Ni (111), slab thickness = 16.3 Å | MACE-MPA-0 (machine-learned potential) | surface formation energy: 2.61 J/m²; vs expt.: Ni (Fm-3m): mean surface energy 2.28 J/m² (solid-vapor surface)
WReO6 (P4/mmm), vanadium on the Re site, 1-in-4 replacement | DFT (PBEsol) | a: 3.776 angstrom | c-axis length: 7.555 angstrom | average nearest-neighbor distance at the 6-coordinate dopant site: 1.883 angstrom | change in average atomic volume: -0.850 %
GaSc3B2N6 (Cm) | DFT (PBE) | formation enthalpy: -0.96 eV/atom
TiMoSi2 (010) (P21/m), slab thickness = 6.0 Å | DFT (PBEsol) | surface formation energy: 2.19 J/m²
beta-BaZn2P2 (100), slab thickness = 7.9 Å | r2SCAN meta-GGA | average nearest-neighbor distance: 2.532 angstrom | film thickness t from the outermost nuclear positions: 6.332 angstrom | shortest interatomic distance: 2.296 angstrom
NaYbS2 (R-3m), (11-20) surface, 5.9 Å film | DFT (PBE) (remark: 4f levels left out) | E_vac − E_VBM: 4.60 eV
ordered SrZr0.5Ti0.5O3 (100) (I4/m), slab thickness = 8.4 Å | DFT (PBEsol) | average nearest-neighbor distance: 2.039 angstrom | film thickness t from the outermost nuclear positions: 7.620 angstrom | shortest interatomic distance: 1.758 angstrom
Mn2SnMoO7 (Cm) | DFT-LDA | a: 6.686 angstrom | cell parameter along the b axis: 8.551 angstrom | c-axis length: 5.298 angstrom
WMo2S6, sheet | rev-vdW-DF2 | E_vac − E_VBM: 6.04 eV
ordered Ta0.25Nb0.75N (Fmm2) | MACE-MPA-0 (machine-learned potential) | shear modulus (VRH average): 175.3 GPa | isotropic Young's modulus in the Voigt–Reuss–Hill (VRH) scheme: 460.0 GPa | νH: 0.312
Nb (Im-3m) | r2SCAN meta-GGA | DOS near EF (about ±0.2 eV): 1.397 states/eV per atom | average vF: 6.051 10⁵ m/s
PtNiGeSi (Pmn21), (100) surface, 5.3 Å film | r2SCAN meta-GGA | computed band gap: 0.00 eV
Sc4InAl2N7 (R3m) | PET-OMAD-S (machine-learned potential) | incompressibility: 212 GPa
ScGaN2 (P3m1), (11-20) surface, 10.1 Å film | DFT (PBEsol) | E_vac − E_VBM: 4.40 eV
GeO2, (001) film, ca. 9 Å thick | DFT (PBE) | a: 7.203 angstrom | cell parameter along the b axis: 7.203 angstrom | average nearest-neighbor distance: 1.751 angstrom | thickness between the outermost atoms: 8.708 angstrom
Ga2AlP2As (P3m1), neutral Ga interstitial, 24-atom cell | DFT (PBEsol) | computed max. energy gap near EF: 0.457 eV | computed electronic gap between occupied and empty levels: 0.000 eV